First-principles data

formula, symmetry, expt., method, result
K4P4O12·2H2O, P-1, -, DFT (r2SCAN), dE_g/dP 132 meV/GPa; theoretical hydrostatic deformation potential of the gap (dE_g/dlnV) -3.44 eV; theoretical V(∂E_g^dir/∂V) -3.44 eV; inverse volume compressibility 26.1 GPa
rhombohedral perovskite CuLaO₃, -, -, DFT (r2SCAN), dE_g/dP -3.3 meV/GPa; theoretical hydrostatic deformation potential of the gap (dE_g/dlnV) 0.58 eV; theoretical V(∂E_g^dir/∂V) -0.86 eV; d ln μ/d ln V of the magnetic moment μ 0.62; inverse volume compressibility 175 GPa
C₂H₇AgN₆O, #14, -, r2SCAN+rVV10, dE_g/dP -104 meV/GPa; theoretical hydrostatic deformation potential of the gap (dE_g/dlnV) 2.23 eV; theoretical V(∂E_g^dir/∂V) 2.23 eV; inverse volume compressibility 21.5 GPa
Ba₃LiO₆Ta, #167, -, DFT (r2SCAN), dE_g/dP 13.3 meV/GPa; theoretical hydrostatic deformation potential of the gap (dE_g/dlnV) -1.23 eV; theoretical V(∂E_g^dir/∂V) -1.36 eV; inverse volume compressibility 92.1 GPa
Mo3Te2Se4, P3m1, -, r2SCAN+rVV10, dE_g/dP 21.8 meV/GPa; theoretical hydrostatic deformation potential of the gap (dE_g/dlnV) -0.73 eV; theoretical V(∂E_g^dir/∂V) -2.01 eV; inverse volume compressibility 33.3 GPa
BO₅PYb, #154, -, DFT (r2SCAN), dE_g/dP 12.7 meV/GPa; theoretical hydrostatic deformation potential of the gap (dE_g/dlnV) -1.39 eV; theoretical V(∂E_g^dir/∂V) -1.40 eV; inverse volume compressibility 110 GPa
C₂₄H₂₃BrO₃, #1, -, r2SCAN+rVV10, dE_g/dP -26.3 meV/GPa; theoretical hydrostatic deformation potential of the gap (dE_g/dlnV) 0.30 eV; theoretical V(∂E_g^dir/∂V) -0.13 eV; inverse volume compressibility 11.2 GPa
CaCoF₆, #148, -, r2SCAN+U, dE_g/dP -47.8 meV/GPa; theoretical hydrostatic deformation potential of the gap (dE_g/dlnV) 1.03 eV; theoretical V(∂E_g^dir/∂V) 0.79 eV; d ln μ/d ln V of the magnetic moment μ 0.08; inverse volume compressibility 21.7 GPa
SrCuAlTe3, P21/m, -, r2SCAN+rVV10, dE_g/dP 0.9 meV/GPa; theoretical hydrostatic deformation potential of the gap (dE_g/dlnV) -0.04 eV; theoretical V(∂E_g^dir/∂V) -0.39 eV; inverse volume compressibility 43.1 GPa
AsGaSr₂Te₅, #36, -, r2SCAN+rVV10, dE_g/dP 20.4 meV/GPa; theoretical hydrostatic deformation potential of the gap (dE_g/dlnV) -0.77 eV; theoretical V(∂E_g^dir/∂V) -0.66 eV; inverse volume compressibility 37.6 GPa
AlCrMgO₄ spinel, #74, -, r2SCAN+U, dE_g/dP 9.1 meV/GPa; theoretical hydrostatic deformation potential of the gap (dE_g/dlnV) -1.76 eV; theoretical V(∂E_g^dir/∂V) -1.61 eV; d ln μ/d ln V of the magnetic moment μ 0.18; inverse volume compressibility 193 GPa
Cr₃O₈Sr₂, #2, -, r2SCAN+U, dE_g/dP -3.8 meV/GPa; theoretical hydrostatic deformation potential of the gap (dE_g/dlnV) 0.48 eV; theoretical V(∂E_g^dir/∂V) -0.15 eV; d ln μ/d ln V of the magnetic moment μ 0.45; inverse volume compressibility 126 GPa
SnO, Pbcm, SnO (P4/nmm): bulk modulus = 35 GPa, r2SCAN+rVV10, dE_g/dP -133 meV/GPa; theoretical hydrostatic deformation potential of the gap (dE_g/dlnV) 3.36 eV; theoretical V(∂E_g^dir/∂V) 1.72 eV; inverse volume compressibility 25.3 GPa
Cs₂I₆O₁₈Zr, #148, -, DFT (r2SCAN), dE_g/dP -80.8 meV/GPa; theoretical hydrostatic deformation potential of the gap (dE_g/dlnV) 1.96 eV; theoretical V(∂E_g^dir/∂V) 1.16 eV; inverse volume compressibility 24.2 GPa
BaMg2CrN4, Pmn21, -, DFT (r2SCAN), dE_g/dP 14.7 meV/GPa; theoretical hydrostatic deformation potential of the gap (dE_g/dlnV) -1.49 eV; theoretical V(∂E_g^dir/∂V) -1.49 eV; inverse volume compressibility 101 GPa
Ge₂Na₄Se₅, #2, -, r2SCAN+rVV10, dE_g/dP 73.3 meV/GPa; theoretical hydrostatic deformation potential of the gap (dE_g/dlnV) -1.99 eV; theoretical V(∂E_g^dir/∂V) -1.61 eV; inverse volume compressibility 27.2 GPa